Computed values

HSE06 on r2SCAN geometries predicts that Zr on Ga's site at the I2 stacking fault on (0001) in GaN in P63mc (charge +1) (remark: not checked against measurements) has a segregation energy (on the site nearest the fault plane, negative if bound, from the side of the polar fault on which the guest's energy is lower) of 0.228 eV and a segregation energy (on the lowest site near the fault, negative if bound, from the side of the polar fault on which the guest's energy is lower) of 0.002 eV.
RPBE on r2SCAN geometries predicts that Se_Pt at the ISF on the (111) plane in Pt (platinum) in Fm-3m (remark: not checked against measurements; a lower structure may be missing; may be too low, as whole planes slid) has a segregation energy (on the site nearest the fault plane, negative if bound) of -0.635 eV.
HSE06 on r2SCAN geometries (VASP) gives Cr interstitial at the (111) intrinsic stacking fault in Ge (germanium) in Fd-3m (defect charge of +1) (remark: not checked against measurements) a segregation energy (on the lowest site in the fault, negative if bound) of -0.127 eV.
HSE06 on r2SCAN geometries predicts that Zr_In at the (110) APB in InP (indium phosphide) in F-43m (after shear displacement parallel to the boundary plane, starting from the ideal structure, defect charge q = +1) (remark: not checked against measurements; the reference site may not be converged) has a segregation energy (on the site nearest the fault plane, negative if bound) of 0.849 eV and a segregation energy (on the lowest site near the fault, negative if bound) of -0.015 eV.